Relaxed structures from a DFT study of the aqueous oxidation of the Si-H bond of Si(SiH3)3-H (a cluster model of silicon) by H2O2; 4 further explicit waters

They can include metastable forms and fragments. Learned potentials proposed many of the starting structures.

The reactants' complex (20 H, 6 O and 4 Si atoms, singlet), relaxed in B3LYP-D4 in a continuum of water:
30
pbc="F F F"
Si 0.617 -0.881 -2.076
Si 2.072 0.932 -1.755
Si 2.603 1.194 0.516
Si 1.043 2.889 -2.541
H 3.328 0.689 -2.522
O -0.493 0.101 2.663
O -1.619 -0.541 3.297
O -1.739 1.48 0.585
O -3.05 -0.871 0.968
O 0.69 -2.117 1.796
O -1.506 -3.106 0.514
H -0.671 -0.62 -1.386
H 1.201 -2.135 -1.533
H 0.346 -1.076 -3.525
H 3.106 -0.081 1.094
H 1.396 1.613 1.271
H 3.652 2.235 0.685
H 0.742 2.79 -3.994
H 1.902 4.081 -2.315
H -0.237 3.087 -1.809
H 0.036 -0.68 2.32
H -2.238 -0.694 2.536
H -1.145 1.098 1.271
H -1.179 1.62 -0.193
H -4.018 -0.835 0.924
H -2.719 -0.006 0.622
H -0.037 -2.52 1.255
H 1.444 -2.023 1.195
H -2.11 -2.328 0.569
H -1.415 -3.293 -0.432

The products' complex (20 H, 6 O and 4 Si atoms, singlet), relaxed in B3LYP-D4 in a continuum of water:
30
pbc="F F F"
Si 0.88 2.021 -0.203
Si 1.416 0.127 1.096
Si 2.155 0.851 3.205
Si 3.122 -1.075 0.008
H -0.277 -1.382 0.597
O 0.067 -0.826 1.363
O -0.945 -2.218 -0.632
O -3.243 -0.635 -0.531
O -2.345 0.469 1.791
O -2.149 0.641 -2.719
O 0.024 -1.028 -2.929
H 1.994 3.006 -0.13
H -0.357 2.671 0.309
H 0.666 1.671 -1.632
H 3.359 1.709 3.039
H 2.508 -0.303 4.074
H 1.1 1.647 3.889
H 2.679 -1.52 -1.34
H 4.311 -0.196 -0.155
H 3.524 -2.276 0.789
H -4.176 -0.891 -0.48
H -0.528 -1.868 -1.457
H -3.03 -0.185 0.327
H 0.819 -0.514 -2.719
H -1.839 -1.806 -0.631
H -2.171 1.418 1.691
H -2.767 0.597 -3.464
H -2.625 0.219 -1.963
H -0.715 -0.37 -2.93
H -1.457 0.044 1.734

An intermediate (20 H, 6 O and 4 Si atoms, singlet), relaxed in B3LYP-D4 in a continuum of water:
30
pbc="F F F"
Si -1.576 0.202 2.067
Si -0.44 1.601 0.554
Si -1.339 1.846 -1.596
Si -1.564 3.613 1.403
H 0.914 2.175 0.829
O 0.58 -0.069 0.001
O 1.601 0.247 -0.986
O 2.851 -2.012 -1.981
O 1.756 -1.955 1.495
O 1.321 -3.46 -0.522
O -0.79 -2.114 -1.054
H -3.039 0.374 1.847
H -1.285 -1.257 1.999
H -1.295 0.639 3.464
H -0.826 3.084 -2.25
H -1.086 0.717 -2.535
H -2.818 2.008 -1.492
H -3.064 3.592 1.415
H -1.218 4.849 0.624
H -1.187 3.955 2.815
H 1.518 -2.986 0.374
H 2.229 0.799 -0.484
H 2.439 -1.162 -1.686
H 2.693 -2.06 -2.937
H 1.316 -1.177 1.043
H 1.219 -2.137 2.282
H 1.977 -3.007 -1.17
H 0.413 -3.056 -0.794
H -0.349 -1.278 -0.727
H -0.951 -1.972 -2

An intermediate (20 H, 6 O and 4 Si atoms, singlet), relaxed in B3LYP-D4 in a continuum of water:
30
pbc="F F F"
Si 0.064 -0.377 -2.99
Si 0.167 -1.567 -0.976
Si -1.848 -2.06 0.111
Si 0.364 -3.747 -2.03
H 1.457 -1.677 -0.228
O -0.705 1.234 -0.026
O 0.36 0.239 0.121
O 1.053 0.791 2.643
O 0.595 3.327 -0.29
O 1.855 3.34 2.068
O -1.608 1.355 2.348
H -0.186 1.084 -2.868
H 1.345 -0.544 -3.735
H -1.011 -0.945 -3.853
H -1.57 -2.914 1.301
H -2.74 -2.846 -0.788
H -2.624 -0.884 0.59
H 0.331 -4.881 -1.049
H 1.649 -3.935 -2.779
H -0.711 -4.07 -3.021
H -1.155 1.284 0.909
H -0.184 2.158 -0.169
H 1.559 0.109 3.109
H 0.91 0.456 1.712
H 1.094 3.412 0.574
H 0.027 4.111 -0.352
H 2.819 3.404 1.994
H 1.674 2.412 2.359
H -2.224 0.631 2.543
H -0.756 1.1 2.773
